Sc₅PdGa₄ (P4/mmm); vdW-DF2; formation energy: -0.57 eV/atom
ordered TiSi₀.₅Ge₀.₅ (Pmmm), +4.5% shear deformation between [001] and [100]; r²SCAN; theoretical band gap: 0.00 eV
Al₅N₃As₂ (I4/mmm); r²SCAN; volume: 13.0 Å³/atom
Ca₅In (C2/m); GGA-PBEsol; bulk modulus: 21 GPa